r²SCAN predicts that a N-on-Ga substitution (3-fold site) in tetragonal FeGa₃ (P4₂/mnm) (1/24 substitution) has a ΔE_sub of 3.0 eV.
r2SCAN+D3(BJ) gives an orthorhombic Cu₂InSn(001) slab (Pmmn) (film 14.3 angstroms in thickness) a density of states within about 0.2 eV of the Fermi energy of 0.354 states/eV per atom.
r²SCAN gives an orthorhombic Cu₂GeS₃(100) slab (Imm2) (film 7.5 angstroms in thickness) a conduction band minimum below the vacuum level of 5.0 eV.
LDA gives Re substituting for Ti in rock-salt TiN (Fm-3m) (1 in 16) a density of states within about 0.4 eV of the Fermi energy of 0.451 states/eV per atom.